Calculated properties

B2GP-PLYP-D3(BJ)//ωB97X-D3(BJ) run on dissociative attachment process e + CF3CH2CHF2 → F⁻ + CF3CH2CHF in the gas phase, parent molecule: 1,1,1,3,3-pentafluoropropane (remark: not checked against measurements) finished: thermodynamic energy threshold E_thr at 0 K = 1.64 eV
HSE06 run on Re_Mo with adjacent adsorbed H in monolayer 2H-MoS2 without substrate (remark: such values missed their lab check) finished: (+2/+1) CTL above the VBM = 0.23 eV, (+2/+1) CTL below the CBM = 1.99 eV, (+2/+1) transition level referenced to vacuum = -6.14 eV, (+1/0) CTL above the VBM = 0.74 eV, (+1/0) CTL below the CBM = 1.48 eV, (+1/0) transition level referenced to vacuum = -5.64 eV
transition-state theory on r2SCAN+rVV10 run on bare cobalt(0001), reaction HfCl4 → HfCl3* + Cl* at a full inhibitor layer of butanethiol (bound by BuSH → C4H9S* + ½ H2; 6.1 per nm²), 1.47 nm² cell, gas at 10 Pa (remark: not checked against measurements; an inhibitor lifts off the surface, over an unknown barrier; from a constrained structure, not a true saddle; includes a rearrangement of the surface; with estimated vibrations) finished: base-10 logarithm of the Arrhenius A factor for reaction from the adsorbed precursor state in s⁻¹ at 250 °C = 12.1, log10 k_fwd (k_fwd in s⁻¹, adsorbed reactant) at 250 °C = -9.3
r2SCAN+rVV10 run on free-standing rutile (P42/mnm) TiO2(001) slab with 10 cation layers, 2×2 cell, with 2 H2O taken up on each face per 84 Å² cell (remark: not checked against measurements) finished: relative change in interlayer spacing from the bulk value for cation layers 1 and 2 (layer 1 at the surface, mean of the two faces) = -17.3 %, relative change in interlayer spacing from the bulk value for cation layers 2 and 3 (layer 1 at the surface, mean of the two faces) = 14.9 %, relative change in interlayer spacing from the bulk value for cation layers 3 and 4 (layer 1 at the surface, mean of the two faces) = -9.8 %, relative change in interlayer spacing from the bulk value for cation layers 4 and 5 (layer 1 at the surface, mean of the two faces) = 9.4 %, relative change in interlayer spacing from the bulk value for cation layers 5 and 6 (layer 1 at the surface, mean of the two faces) = -8.2 %